Simulation summary

Q: What does r²SCAN give for GaNaO₆Si₂ in Pbca?
A: The formation energy is -2.69 eV/atom.

Task: estimate the r2SCAN+U result for yttrium gallium tungsten oxide (Y₁₁GaW₁₂O₄₈) in P1.
Answer: formation energy -2.84 eV/atom

Q: What does r²SCAN give for CsN₂₁O₆Ti₂₄ in C2/m?
A: The formation energy is -2.11 eV/atom.

Q: What does r²SCAN give for Ag3Ta4S8 in P63mc?
A: The formation energy is -0.93 eV/atom.

Q: What does r²SCAN give for Hf₃O₈Si in I-42m?
A: The formation energy is -3.59 eV/atom.

Q: What does r2SCAN+rVV10 give for As₃B₄S₄ in P312?
A: The formation energy is -0.33 eV/atom.

Q: What does r2SCAN+rVV10 give for Ge₂SSe₃ in C2?
A: The formation energy is -0.32 eV/atom.

Task: estimate the r2SCANh result for indium aluminum oxide (InAl₃O₆) in R3.
Answer: formation energy -2.91 eV/atom